Calculated properties

formula, space group, case, theory, remark, result
nickel monoaluminide, Pm-3m, "Bi impurity, rich limits from the elemental reference phases or the onset of spontaneous vacancy formation, neglecting secondary compound phases", RPBE on r2SCAN geometries, the same calculation in r2SCAN missed its lab check; this route is in doubt, "equilibrium activation energy for diffusion by the Al vacancy mechanism, relative to its most stable site (Ni-rich limit) 2.09 eV; Al-rich equilibrium activation enthalpy of diffusion via V_Al, with its most stable site as the zero of energy 3.13 eV"
silicon, -, "Te_Si–F_i, charge 0, spin 1/2, about C3v symmetry, nucleus: Si with 4 Si at 2.35 to 2.36 Å, 5.78 Å from the atom with the most spin, mean of 3 alike", PBEsol on HSE06 geometries, "the cell is far too small for this state; sensitive to the k-mesh; rough, as it's sensitive to the k-mesh; the isotropic part lacks core polarization", ²⁹Si isotropic hyperfine coupling constant -25.2 MHz; ²⁹Si dipolar hyperfine coupling T (A∥ = a_iso + 2T) -0.25 MHz
cobalt disilicide, Fm-3m, "randomly distributed substitutional Cl on Co sites, defect-to-lattice-site ratio 2.9:100, corresponding to 9% of the cobalt positions", DFT (PBEsol), many defects may have changed form on relaxing, mass per unit volume 4.84 g cm⁻³; volumetric strain with respect to the ideal crystal with an equal number of sites (error bar of at least 0.5 percentage points) 3.4 %
reaction [Cr(C4H5O6)(H2O)4]²⁺ ⇌ [Cr(C4H4O6)(H2O)4]⁺ + H⁺ in aqueous solution, -, "ligand, in any protonation state: L-tartrate", r2SCAN-D4/SMD//B3LYP-D4 with 12 explicit outer waters, the same calculation in ωB97M-V/SMD missed its lab check; the method's mean absolute error on like measurements is 2.6 log units, negative base-10 logarithm of the acid dissociation constant at 25 °C -1.0
"Cl/diamond(100), coverage 19.8 Cl nm⁻², adsorbed on the clean 2×1 reconstruction with symmetric dimers", -, "removal of one surface atom as CCl2(g), in-plane supercell area: 1.01 nm2", r2SCAN+rVV10, "not checked against measurements; a rebuilt layer, which a real surface needn't reach; an upper bound; r2SCAN+rVV10's magnetism here may be an artefact", "removal energy of the most easily removed site found, with surface species providing any ligands 4.58 eV"
amorphous GeS2, -, "reaction S-S + HCl → S-Cl + H-S of one molecule with one S-S bond, lowest found in a search over such bonds", PBE0-D3(BJ) on r2SCAN+rVV10 geometries, "barely checked against measurements; a learned potential made the glass; probably about 0.2 eV too low, to judge by coupled cluster on molecules; the molecule may have easier ways to react; a higher saddle may lie on the way", barrier height ΔE‡ relative to the infinitely separated molecule and glass 1.23 eV
the gas-phase ligand exchange Pt(CH3)2(CO)2 + SiH3N(CH3)2 → Pt(N(CH3)2)(CH3)(CO)2 + SiH3CH3, -, -, transition-state theory with Eckart tunneling on PBE0-D3(BJ)//ωB97X-D3(BJ), not checked against measurements, log10 of the bimolecular rate constant in cm³/(molecule·s) at 100 °C (high-pressure limit) -42.8; log10 of the bimolecular rate constant in cm³/(molecule·s) at 200 °C (high-pressure limit) -37.4; log10 of the bimolecular rate constant in cm³/(molecule·s) at 300 °C (high-pressure limit) -33.8; log10 of the bimolecular rate constant in cm³/(molecule·s) at 400 °C (high-pressure limit) -31.3
clean InN(0001)-(2×2) surface with In adatoms, -, "neutral Zn atom on In's site, 1.30 nm² simulation cell", rev-vdW-DF2//r2SCAN+rVV10, "r2SCAN+rVV10 missed its lab check; includes a rearrangement of the surface; the polar slab has an unscreened field; the reference's carrier lies at the surface, so it depends on that one's depth", energy change on moving the solute from the fifth atomic layer to a top-layer site that carries an adatom (negative if favourable) -0.97 eV
niobium diboride, P6/mmm, Os_B, PBEsol on r2SCAN geometries, not checked against measurements, solution energy of Os relative to bulk Os and bulk B 3.91 eV
gaseous InF3(SMe2), -, name: (dimethyl sulfide)trifluoroindium, G0W0@ωB97X-D3(BJ)//ωB97X-D3(BJ), -, "E_B of occupied level 1 (numbered from the HOMO, degenerate levels grouped) 11.2 eV"
"an uncharged 180° domain wall in an SnS-type monolayer of Pb2STe (Pb and S above, Pb and Te below)", -, "started between two rows, two walls per 6 cells", r2SCAN+rVV10, "not checked against measurements; the wall may be at a saddle, and functionals differ widely", domain wall energy (negative if stripe domains are favored) 19.47 meV/Å; max. polar off-centering between DWs divided by the monodomain value 0.98
Cl on O's site in amorphous In-Ga-Zn oxide (In:Ga:Zn = 10:1:1), -, "at an O site originally bonded to In at 2.01 Å, In at 2.12 Å, In at 2.14 Å", DD-PBE0, a learned potential made the glass; not checked against measurements; one site in one model; includes a lasting rearrangement of the glass, reaction energy ΔE for V_O (charge 0) + ½Cl2 → filled site (charge +1) with E_F at the conduction band minimum (negative if favourable) -1.43 eV; reaction energy ΔE for V_O (charge +2) + ½Cl2 → filled site (charge +1) with E_F at the conduction band minimum (negative if favourable) -2.32 eV
ordered Hf0.5Zr0.5O2, Pc, "Sc_Hf–W_Hf, atomically ordered alloy, global-minimum geometry for each charge state q", HSE06 hybrid DFT, not checked against measurements, Ω_rel at q = 0 -4.0 Å3
clean Ta(110), -, "W atom (in Cl4W; bonded to 4 Cl, and to 4 Ta of the surface) of the adsorbed product of the step WCl5 → WCl4* + Cl*, adsorbed at an areal density of 0.81/nm²", r2SCAN ΔSCF on r2SCAN+rVV10 geometries, not checked against measurements; the product may have lower forms; less sure for a transition metal in a compound, "work-function-corrected W 4f7/2 binding energy shift vs. W with 6 bonded F neighbours in WF6 vapour (Φ of the adsorbate-free surface added) -9.91 eV; initial-state W 4f7/2 binding energy shift (vs. W bound to 6 F in gaseous WF6, work function of the adsorbate-free surface added) -5.59 eV; final-state (FS) term of the W 4f7/2 CLS (ref. W bound to 6 F in WF6 gas, adsorbate-free surface WF added) -4.32 eV"
"reactant-side complex (Si(OCH3)3(CH2CH2CH3) + Si(OH)(OSiH3)3 → Si(OH)(OCH3)2(CH2CH2CH3) + Si(OCH3)(OSiH3)3, gas phase)", -, singlet; second reactant: a molecular model of a lone silanol; surface modeled: silica, r2SCAN-D4//ωB97X-D3(BJ), not checked against measurements, "H(298 K) − ΣH(free reactants, 298 K) -53.2 kJ mol⁻¹"
the aqueous cleavage of the Si-O bond of SiF3-OHf(OH)3 (a cluster model of a silicate of Hf) by water, -, "3 further explicit waters, in pure water, associative path", ωB97M-V/SMD//B3LYP-D4, "this method missed its lab check; the metal has fewer neighbors than in many solids, so may react far more easily than its film; the metal may hold too few waters; forms with a further bridge, which can be much lower, were left out", "ΔG‡(25 °C, largest rise from reactants or any earlier minimum) 45.1 kJ mol⁻¹; log10 of the per-bond transition state theory rate in s⁻¹ at 25 °C in pure H2O 4.9"